Ir2CoZn (C2/m) (spins parallel) was studied in DFT (PBEsol), where its volume per atom equals 13.1 Å^3/atom. Within DFT (r2SCAN), monoclinic Sr₂AlNbO₆ (strontium aluminum niobate) (C2/m) (remark: doubtful) is found to have a hole conductivity effective mass (directional harmonic mean) of 1.289 m0. hexagonal CaCdOS (P6₃mc) was studied in DFT (r2SCAN), where its volume per atom equals 19.7 Å^3/atom. C16H4Cl4N4 (P-1) (at 1.5 GPa) was studied in HSE06+D3(BJ), where its calculated minimum direct band gap equals 2.296 eV. Within DFT (PBEsol), tetragonal AgCrRh₂ (P4/mmm) is found to have an electronic DOS in a window of about ±0.2 eV centered on the Fermi energy of 1.018 states/eV per atom, a mean magnitude of the group velocity on the Fermi surface of 4.057 10⁵ m/s, a shear modulus (VRH average) of 85.86 GPa, a Hill-averaged Young's modulus of 227.3 GPa, an elastic tensor component C11 of 407.8 GPa and an elastic tensor component C12 of 100.1 GPa. Within r2SCAN+D3(BJ), trigonal S₂Se₅TeZr₄ (P3m1) (-1.5% biaxial strain in the (0001) plane, other dimensions held) is found to have a mean nearest-neighbor separation of 2.652 Å, a min. Te–1NN distance of 2.891 Å and a maximum distance from Te to its first-shell neighbors of 2.891 Å. Within TPSS, trigonal BaO₆RhW (P312) is found to have a net magnetic moment μ of 0.11 μB per atom. A15 triniobium aluminide (Pm-3n) (at 1.5 GPa) was studied in PET-OMAD-S (machine-learned potential), where its volume per atom equals 16.9 Å^3/atom. Sc2IrCo (P4/mmm) was studied in DFT (PBEsol), where its electronic DOS in a window of about ±0.2 eV centered on the Fermi energy equals 0.375 states/eV per atom, its mean magnitude of the group velocity on the Fermi surface equals 4.843 10⁵ m/s, its spin polarisation in the vicinity of the Fermi level equals 38.30 %, its max. atomic spin moment m_s equals 0.415 Bohr magnetons and its m_L (most magnetic element) equals 0.012 Bohr magnetons. trigonal Hg₂S₅SeZn₄ (P3m1) was studied in DFT (r2SCAN), where its volume per atom equals 22.1 Å^3/atom. Within DFT (PBEsol), tetragonal Al₅Sn₃ (P4/mmm) is found to have a calculated energy gap of 0.00 eV. La2Zr2O7 (Fd-3m) was studied in DFT (PBEsol) (remark: doubtful), where its hole conductivity effective mass (directional harmonic mean) equals 0.802 m0.